Simulation summary

PBE+D4 predicts that Ag₆GaSb in Pmm2, #25 (-2.25% uniaxial strain along [100], other dimensions held) has a density of states within about 0.2 eV of the Fermi level of 0.289 states/eV per atom.
GGA-PBEsol gives ReMoO₆ in P4mm, #99 (+3% uniaxial strain along [100], other dimensions held) a density of states within about 0.2 eV of the Fermi level of 0.169 states/eV per atom and a uniaxial stress, positive in tension of 10.51 GPa.